Simulation summary

Ca1 Mo1 O6 Se1 [P-1, no. 2] by r2SCAN+SOC → valence-band spin-splitting energy 0.00 meV, valence-band spin-splitting coefficient α 0.00 eV Å, conduction-band spin splitting Δ_c 0.00 meV, spin-splitting parameter α of the conduction band 0.00 eV Å
F1 Hg2 Tl1 [Pmmn, no. 59] by r2SCAN+rVV10 → shortest Tl–F bond length 2.46 Å, d_NN(Hg–Hg) 3.27 Å
Am1 Eu1 Ni1 O6 Sb1 [F-43m, no. 216] by HSE06 hybrid DFT → calculated electronic band gap 0.00 eV
Mo1 V6 [R-3, no. 148] by r2SCAN meta-GGA → plasma energy 5.72 eV, root-mean-square Fermi velocity 3.55 ×10⁵ m/s, interconnect figure of merit ρλ 6.04 ×10⁻¹⁶ Ω m², smallest principal plasma frequency 5.50 eV, maximum plasma energy ħω_p 5.82 eV, product of resistivity and electron mean free path along the most favourable axis 5.99 ×10⁻¹⁶ Ω m²
Ge3 Rh4 Sn1 Sr2 [P-4m2, no. 115] by r2SCAN meta-GGA → principal EFG component V_zz at the Sr site 2.13 ×10²¹ V/m², η_Q(Sr) 0.30, Sr quadrupolar coupling constant C_Q (absolute value) 15.7 MHz, maximum strontium nuclear quadrupole resonance (NQR) frequency 2.60 MHz, principal EFG component V_zz at the Sn site -13.6 ×10²¹ V/m², η_Q(Sn) 0.00
BaAu2GaAl [P4/nmm] by r2SCAN meta-GGA → shortest Au–Al bond length 2.63 Å, shortest Au–Ga bond length 2.71 Å, shortest Ba–Ga bond length 3.45 Å
Al7 Ca2 [R-3m, no. 166] by r2SCAN meta-GGA → interband imaginary permittivity ε″ at 3 eV 15, interband imaginary permittivity ε″ at 5 eV 3.4
Ni1 Pt1 Zr2 [Amm2, no. 38] by r2SCAN meta-GGA → mean Bader effective charge Q_B of Zr 1.63 e, mean Bader effective charge Q_B of Ni -1.26 e, mean Bader effective charge Q_B of Pt -2.00 e
H2 In1 Rb1 [Cmcm, no. 63] by r2SCAN shifted to the HSE06 gap → long-wavelength limit of the optical refractive index n_∞ 2.32, optical dielectric constant 5.37, RI at 589 nm 2.54, optical birefringence (λ → ∞) 0.958, double refraction for 589 nm light 1.491, direct absorption onset at α = 1 μm⁻¹ 1.52 eV
CaSnSeS [Pmm2] by r2SCAN+rVV10 → electron mass parallel to the c-axis 0.11 mₑ, a-axis electron effective mass 0.22 mₑ, b-axis electron effective mass 0.27 mₑ
ScTaP2 [R3m] by r2SCAN meta-GGA → ⟨V_Bader⟩(Sc) 10.3 Å3, ⟨V_Bader⟩(Ta) 14.3 Å3, ⟨V_Bader⟩(P) 22.0 Å3
CeHg2In3Cl6 [C2/m] by r2SCAN+U → net spin moment 0.08 μB/atom
CuZn3 [Pmm2] by r2SCAN meta-GGA → elastic constant C44 63.8 GPa, elastic constant C55 49.7 GPa, elastic constant C66 65.9 GPa
B4 Ba1 La3 O12 [R32, no. 155] by r2SCAN meta-GGA → mean atomic volume 15.1 Å^3/atom
Ga2 Mg1 Rh3 [P-3m1, no. 164] by r2SCAN meta-GGA → Ga quadrupolar coupling constant C_Q (absolute value) 1.66 MHz, maximum gallium nuclear quadrupole resonance (NQR) frequency 0.828 MHz
Cr1 Ga1 O6 W1 [P42nm, no. 102] by r2SCAN+U → E_form -2.23 eV/atom